| compound | space group | method | result | measured |
|---|---|---|---|---|
| trigonal Tl3Cd2NiF9 (thallium cadmium nickel fluoride) | P-3m1 | r2SCAN+U shifted to the HSE06 gap | refractive index in the long-wavelength limit 1.79; high-frequency dielectric constant 3.20; RI at 589 nm 1.82; static electronic birefringence 0.001; Δn(589 nm) 0.001; νd 33 | - |
| monoclinic KScP2Se7 | C2 | r2SCAN+rVV10 shifted to the HSE06 gap | refractive index in the long-wavelength limit 2.45; high-frequency dielectric constant 6.03; RI at 589 nm 2.73; static electronic birefringence 0.151; Δn(589 nm) 0.326; photon energy hν at the 1 per micron onset of direct absorption 2.27 eV | - |
| Ba3GeO5 | P4/ncc | r2SCAN shifted to the HSE06 gap | refractive index in the long-wavelength limit 1.88; high-frequency dielectric constant 3.52; RI at 589 nm 1.91; static electronic birefringence 0.011; Δn(589 nm) 0.011; νd 42 | Ba3GeO5 (tetragonal): refractive index 1.91 (at 589 nm, greatest principal value) |
| CeGaSe2 | P21/m | r2SCAN shifted to the HSE06 gap | refractive index in the long-wavelength limit 2.97; high-frequency dielectric constant 8.81; RI at 589 nm 3.27; static electronic birefringence 0.189; Δn(589 nm) 0.314; photon energy hν at the 1 per micron onset of direct absorption 2.31 eV | - |
| C12H26Cl2N6O12Pd | P-1 | r2SCAN+rVV10 shifted to the HSE06 gap | refractive index in the long-wavelength limit 1.66; high-frequency dielectric constant 2.77; RI at 589 nm 1.68; static electronic birefringence 0.102; Δn(589 nm) 0.113; νd 52 | - |
| triclinic LiFeV(P2O7)2 | P1 | r2SCAN+U shifted to the HSE06 gap | refractive index in the long-wavelength limit 1.74; high-frequency dielectric constant 3.04; RI at 589 nm 1.79; static electronic birefringence 0.097; Δn(589 nm) 0.115; νd 20 | - |
| tetragonal PrNdCu2O2S2 | P4mm | r2SCAN shifted to the HSE06 gap | refractive index in the long-wavelength limit 2.48; high-frequency dielectric constant 6.16; RI at 589 nm 2.62; static electronic birefringence 0.119; Δn(589 nm) 0.156; νd 13 | - |
| monoclinic C14H10HgN6S2 | C2/c | r2SCAN+rVV10 shifted to the HSE06 gap | refractive index in the long-wavelength limit 1.91; high-frequency dielectric constant 3.65; RI at 589 nm 2.00; static electronic birefringence 0.185; Δn(589 nm) 0.244; νd 12 | - |
| monoclinic Sr2IrTaO6 (strontium iridium tantalum oxide) | C2/m | r2SCAN shifted to the HSE06 gap | refractive index in the long-wavelength limit 2.24; high-frequency dielectric constant 5.03; RI at 589 nm 2.32; static electronic birefringence 0.014; Δn(589 nm) 0.015; νd 20 | - |
| tetragonal Hf2Pd2InBi intermetallic | I-42d | r2SCAN shifted to the HSE06 gap+SOC | refractive index in the long-wavelength limit 4.49; high-frequency dielectric constant 20.2; RI at 589 nm 4.87; static electronic birefringence 0.035; Δn(589 nm) 0.216; photon energy hν at the 1 per micron onset of direct absorption 0.96 eV | - |
| triclinic C13H11NNiO6 | P-1 | r2SCAN+rVV10 shifted to the HSE06 gap | refractive index in the long-wavelength limit 1.77; high-frequency dielectric constant 3.13; RI at 589 nm 1.81; static electronic birefringence 0.250; Δn(589 nm) 0.277; νd 26 | - |
| rhombohedral LiB2AsO6 | R-3 | r2SCAN shifted to the HSE06 gap | refractive index in the long-wavelength limit 1.76; high-frequency dielectric constant 3.10; RI at 589 nm 1.78; static electronic birefringence 0.107; Δn(589 nm) 0.113; νd 61 | - |
| Sr5Ta4O15 | P-3c1 | r2SCAN shifted to the HSE06 gap | refractive index in the long-wavelength limit 2.02; high-frequency dielectric constant 4.07; RI at 589 nm 2.06; static electronic birefringence 0.089; Δn(589 nm) 0.095; νd 35 | - |
| monoclinic AgBIF4 | C2/m | r2SCAN+rVV10 shifted to the HSE06 gap | refractive index in the long-wavelength limit 2.57; high-frequency dielectric constant 6.63; RI at 589 nm 2.27; static electronic birefringence 2.107; Δn(589 nm) 1.573; photon energy hν at the 1 per micron onset of direct absorption 1.35 eV | - |
| monoclinic Ba2NdRuO6 (barium neodymium ruthenium oxide) | C2/m | r2SCAN shifted to the HSE06 gap | refractive index in the long-wavelength limit 2.24; high-frequency dielectric constant 5.03; RI at 589 nm 2.37; static electronic birefringence 0.027; Δn(589 nm) 0.047; photon energy hν at the 1 per micron onset of direct absorption 2.97 eV | - |
| rhombohedral Nb3AsP6O24 | R3 | r2SCAN shifted to the HSE06 gap | refractive index in the long-wavelength limit 1.85; high-frequency dielectric constant 3.42; RI at 589 nm 1.91; static electronic birefringence 0.017; Δn(589 nm) 0.020; νd 17 | - |
| monoclinic C19H18O | C2 | r2SCAN+rVV10 shifted to the HSE06 gap | refractive index in the long-wavelength limit 1.88; high-frequency dielectric constant 3.53; RI at 589 nm 1.98; static electronic birefringence 0.196; Δn(589 nm) 0.279; νd 10 | - |
| KAgAu2F8 | I-4 | r2SCAN shifted to the HSE06 gap | refractive index in the long-wavelength limit 1.82; high-frequency dielectric constant 3.30; RI at 589 nm 1.93; static electronic birefringence 0.392; Δn(589 nm) 0.520; νd 7.2 | - |
| monoclinic Pb6In10S21 (lead indium sulfide) | C2/m | r2SCAN shifted to the HSE06 gap | refractive index in the long-wavelength limit 2.97; high-frequency dielectric constant 8.84; RI at 589 nm 3.37; static electronic birefringence 0.007; Δn(589 nm) 0.155; photon energy hν at the 1 per micron onset of direct absorption 1.93 eV | - |
| tetragonal RbMgBrCl2 | P4/mmm | r2SCAN+rVV10 shifted to the HSE06 gap | refractive index in the long-wavelength limit 1.72; high-frequency dielectric constant 2.97; RI at 589 nm 1.75; static electronic birefringence 0.022; Δn(589 nm) 0.024; νd 44 | - |
| Bi2PoO4Se | P4/mmm | r2SCAN shifted to the HSE06 gap | refractive index in the long-wavelength limit 3.07; high-frequency dielectric constant 9.43; RI at 589 nm 3.69; static electronic birefringence 0.217; Δn(589 nm) 0.601; photon energy hν at the 1 per micron onset of direct absorption 2.12 eV | - |
| LuGaF6 | Fm-3m | r2SCAN shifted to the HSE06 gap | refractive index in the long-wavelength limit 1.39; high-frequency dielectric constant 1.93; RI at 589 nm 1.39; νd 110; photon energy hν at the 1 per micron onset of direct absorption 8.92 eV; calculated absorption threshold measured from the band-gap energy 0.04 eV | - |
| monoclinic Rb3Ba2PaS6 (rubidium barium protactinium sulfide) | C2/m | r2SCAN+rVV10 shifted to the HSE06 gap | refractive index in the long-wavelength limit 2.04; high-frequency dielectric constant 4.17; RI at 589 nm 2.13; static electronic birefringence 0.060; Δn(589 nm) 0.073; νd 15 | - |
| tetragonal Rb2TlPaF8 (rubidium thallium protactinium fluoride) | I-4m2 | r2SCAN shifted to the HSE06 gap | refractive index in the long-wavelength limit 1.58; high-frequency dielectric constant 2.51; RI at 589 nm 1.60; static electronic birefringence 0.010; Δn(589 nm) 0.011; νd 39 | - |